First-principles data

Task: estimate the r²SCAN result for rhombohedral KPuO2 (R-3m, no. 166).
Answer: on-site magnetic moment m_Pu 4.40 μB and on-site magnetic moment m_O -0.05 μB

Q: What does r2SCAN+rVV10 give for monoclinic InTiPSe5 (C2/m, no. 12)?
A: The effective mass of holes at 3° to the c-axis is 0.39 m_0, the m_h at 3° to the (100) plane normal is 0.90 m_0 and the b-axis hole effective mass is 2.6 m_0.

Q: What does r²SCAN give for LaCuAgIn (F-43m)?
A: The electron occupation of the 4d subshell per silver atom is 9.7, the centre of gravity of the occupied Ag 4d states with respect to the Fermi energy is -5.05 eV, the electron occupation of the 5s subshell per indium atom is 1.2, the centre of gravity of the occupied In 5s states with respect to the Fermi energy is -5.50 eV, the electron occupation of the 5p subshell per indium atom is 2.4 and the centre of gravity of the occupied In 5p states with respect to the Fermi energy is -2.00 eV.

Task: estimate the r²SCAN result for tetragonal Sn (I4/m, no. 87).
Answer: hyperbolic window width 0.00 eV and average interband ε₂ between 800 and 2500 nm 81

Q: What does r2SCAN shifted to the HSE06 gap give for monoclinic Ca2LuBiO6 (P21/c, no. 14)?
A: The principal refractive index at 589 nm (axis nearly normal to the ab plane) is 2.06, the refractive index at 589 nm in a direction 6° from the a axis is 2.08 and the n (E ∥ b, λ = 589 nm) is 2.08.

Q: What does GW (G0W0 from r2SCAN) give for triclinic Sr2Sc2(B2O5)(BO3)2 (P-1, no. 2)?
A: The theoretical bandgap is 7.9 eV.

Q: What does r²SCAN give for hexagonal Zr2IrAl3 (P63/mmc, no. 194)?
A: The nearest-neighbour bond length d(Ir–Al) is 2.60 Å and the nearest-neighbour bond length d(Zr–Al) is 3.04 Å.

Task: estimate the r²SCAN result for monoclinic Y8Zn2S (C2/m, no. 12).
Answer: Y 4d partial density of states at the Fermi level per eV per Y atom 0.60, Zn 3d partial density of states at the Fermi level per eV per Zn atom 0.009 and S 3p partial density of states at the Fermi level per eV per S atom 0.023

Q: What does r2SCAN shifted to the HSE06 gap give for monoclinic K2Hg(NO3)2 (C2/m, no. 12)?
A: The n_c(589 nm) is 1.50, the n(589 nm) for E ⊥ bc is 1.70 and the n (E ∥ b, λ = 589 nm) is 1.74.

Task: estimate the r²SCAN result for BaRh2Ga (R-3m).
Answer: V_zz(Ba) -16.8 ×10²¹ V/m², η_Q(Ba) 0.00, Ba quadrupolar coupling constant C_Q (absolute value) 95.9 MHz, Ba NQR frequency ν_NQR (highest line) 47.9 MHz, V_zz(Rh) 1.28 ×10²¹ V/m² and η_Q(Rh) 0.00

Q: What does r²SCAN give for rhombohedral Sm2Cr2Fe15 (R-3m, no. 166)?
A: The mean atoms-in-molecules (AIM) basin volume for Sm is 17.4 Å³, the mean atoms-in-molecules (AIM) basin volume for Cr is 11.9 Å³ and the mean atoms-in-molecules (AIM) basin volume for Fe is 13.7 Å³.

Q: What does r²SCAN give for rhombohedral Pb2LaSbO6 (R-3, no. 148)?
A: The ab-plane hole mass is 2.1 m_0 and the hole eff. mass (c direction) is 1.0 m_0.

Task: estimate the r2SCAN shifted to the HSE06 gap result for triclinic CuTiF6 (P-1, no. 2).
Answer: n(589 nm) nearly ⊥ bc 1.56, n(589 nm) at 13° from c 1.58 and index of refraction at 589 nm along a principal axis tilted 39° from b 1.61

Q: What does r²SCAN give for orthorhombic Ba2FeS3 (Pnma, no. 62)?
A: The T_MFA is 109 K, the paramagnetic Curie temperature θ_p is -115 K, the width of the magnon spectrum is 16 meV, the maximum magnon velocity is 9.0 km s⁻¹ and the velocity of the slowest spin waves is 1.6 km s⁻¹.

Q: What does r2SCAN+rVV10 give for C9H12BIO5 (P-1)?
A: The electron DOS effective mass is 13 m_0, the CB effective density of states at 300 K is 1.2e+21 cm⁻³, the ΔE to next CB is 0.01 eV, the hole effective mass is 3.6 m_0, the density of states effective mass of holes is 5.1 m_0 and the effective valence band density of states (300 K) is 2.9e+20 cm⁻³.

Q: What does r²SCAN give for monoclinic Sr3Ga2Ge2 (C2/m, no. 12)?
A: The imaginary part of the interband dielectric function at 0.5 eV is 9.9, the imaginary part of the interband dielectric function at 0.75 eV is 12, the imaginary part of the interband dielectric function at 1 eV is 13, the imaginary part of the interband dielectric function at 1.25 eV is 13, the imaginary part of the interband dielectric function at 1.5 eV is 15 and the imaginary part of the interband dielectric function at 2 eV is 11.

Q: What does r²SCAN give for orthorhombic CsTc2F11 (Ibam, no. 72)?
A: The nearest-neighbour bond length d(Tc–F) is 1.85 Å and the nearest-neighbour bond length d(Cs–F) is 3.17 Å.

Task: estimate the r²SCAN result for tetragonal Ca4AsS2Cl (I4/mmm, no. 139).
Answer: energy offset between the first and second valence bands 0.00 eV

Q: What does r2SCAN+rVV10 give for triclinic C24H16Cd2N14O6 (P-1, no. 2)?
A: The dE_g/dP is 50.5 meV/GPa, the theoretical dE_g/d ln V is -0.74 eV, the theoretical volume deformation potential of the minimum direct band gap is -0.83 eV and the bulk modulus (K) is 14.6 GPa.

Q: What does r²SCAN give for Ba2Pd3Ga4Sn (P-4m2)?
A: The absorption cross section per particle volume (C_abs/V) for a small sphere immersed in water, 400 to 700 nm is 23 μm²/μm³ and the absorption cross section per particle volume (C_abs/V) for a small sphere immersed in water, 700 to 1350 nm is 5.4 μm²/μm³.

Q: What does r2SCAN+rVV10 give for monoclinic MgSb2F8 (C2/m, no. 12)?
A: The theoretical bandgap is 4.5 eV.

Task: estimate the r2SCAN shifted to the HSE06 gap result for trigonal LaRhSbO6 (P312, no. 149).
Answer: long-wavelength index of refraction 2.24, high-frequency dielectric constant 5.00, n(589 nm) 2.62, Δn(λ → ∞) 0.232, birefringence at 589 nm 0.897 and lowest photon energy with direct absorption coefficient α_dir ≥ 1 μm⁻¹ 1.81 eV

Q: What does r²SCAN give for tetragonal Cs2YF5 (P4/mmm, no. 123)?
A: The nearest-neighbour bond length d(Y–F) is 2.14 Å and the nearest-neighbour bond length d(Cs–F) is 3.26 Å.

Task: estimate the r²SCAN result for tetragonal Y4CuSe3 (I4/mmm, no. 139).
Answer: colour parameter L* 65, redness (a*) 3, CIELAB b* (+ yellow, − blue) 7 and chroma in the CIE L*a*b* colour space 8